DFT results

amorphous porous organosilicate (SiCOH) with a 2:3 molar ratio of methyl groups to silicon (Si₂₇C₁₈O₄₅H₅₄ structural model), reaction Si-CH3 + H2O → Si-OH + CH4 of one molecule with one Si-CH3 bond, at one 1.84 Å bond picked for a low product, with the attacked Si bonded to 3 O and 1 C, and the leaving C to 3 H and 1 Si at angles of 110°, 111° and 111° to the bond, at the transition state by r2SCAN+rVV10 (remark: the glass is a bond-switching model) => imaginary-mode wavenumber with the rest of the host held rigid 1057 cm^-1, Si–C distance for the scissile bond (attacked to departing atom) 2.17 Å, Si(attacked)–O(molecule) distance 1.87 Å, separation of the migrating hydrogen from the molecule-derived oxygen 1.28 Å, distance of the transferred hydrogen atom from the leaving carbon atom 1.33 Å
amorphous SiO2, reaction Si-O + CH3OH → Si-OCH3 + H-O of one molecule with one Si-O bond, at one 1.62 Å bond picked as typical, with the attacked Si bonded to 4 O, and the leaving O to 2 Si at an angle of 142° to the bond, at the transition state by r2SCAN+rVV10 (remark: a learned potential made the glass) => imaginary-mode wavenumber with the rest of the host held rigid 441 cm^-1, Si–O distance for the scissile bond (attacked to departing atom) 2.00 Å, Si(attacked)–O(molecule) distance 1.75 Å, separation of the migrating hydrogen from the molecule-derived oxygen 1.23 Å, distance of the transferred hydrogen atom from the leaving oxygen atom 1.16 Å
amorphous SiCN:H with a hydrogen content of 39 at.% (simulation cell Si₃₆N₂₂C₂₈H₅₄), reaction Si-CH3 + HBr → Si-Br + CH4 of one molecule with one Si-CH3 bond, one representative 1.86 Å Si–C bond, first shell of attacked Si: 2 N + 2 C, of leaving C: 3 H + 1 Si at 110°, 111° and 112° from the bond, values at the reaction saddle point by r2SCAN+rVV10 (remark: the glass is a bond-switching model) => imaginary-mode wavenumber with the rest of the host held rigid 88 cm^-1, Si–C distance for the scissile bond (attacked to departing atom) 2.72 Å, Si(attacked)–Br(molecule) distance 3.57 Å, separation of the migrating hydrogen from the molecule-derived bromine 2.67 Å, distance of the transferred hydrogen atom from the leaving carbon atom 1.13 Å
borophosphosilicate glass (Si₂₈B₆P₄O₇₅, B:P:Si = 3:2:14), reaction B-O + NH3 → B-NH2 + H-O of one molecule with one B-O bond, at one 1.36 Å bond picked for a low product, with the attacked B bonded to 3 O, and the leaving O to 1 B and 1 Si at an angle of 149° to the bond, at the transition state by r2SCAN+rVV10 (remark: the glass is a bond-switching model) => imaginary-mode wavenumber with the rest of the host held rigid 757 cm^-1, B–O distance for the scissile bond (attacked to departing atom) 2.14 Å, B(attacked)–N(molecule) distance 1.53 Å, separation of the migrating hydrogen from the molecule-derived nitrogen 1.17 Å, distance of the transferred hydrogen atom from the leaving oxygen atom 1.36 Å
amorphous Al2SiO5, reaction Si-O + H2O → Si-OH + H-O of one molecule with one Si-O bond, at one 1.61 Å bond picked as typical, with the attacked Si bonded to 4 O, and the leaving O to 2 Si at an angle of 144° to the bond, at the transition state by r2SCAN+rVV10 (remark: a learned potential made the glass; other bonds change too; the highest of 2 saddles; a higher saddle may lie on the way) => imaginary-mode wavenumber with the rest of the host held rigid 674 cm^-1, Si–O distance for the scissile bond (attacked to departing atom) 1.83 Å, Si(attacked)–O(molecule) distance 1.79 Å, separation of the migrating hydrogen from the molecule-derived oxygen 1.19 Å, distance of the transferred hydrogen atom from the leaving oxygen atom 1.21 Å